rock-salt scandium(III) nitride by DFT-r2SCAN -> cohesion energy 6.58 eV/atom [measured: cohesive energy 6.7 eV per atom (rock-salt)]
orthorhombic osmium diboride by r2SCAN+rVV10 -> cohesion energy 7.29 eV/atom
USi2 (I41/amd) by DFT-r2SCAN -> cohesion energy 5.35 eV/atom
monoclinic TaNi₃ by DFT-r2SCAN -> cohesion energy 5.79 eV/atom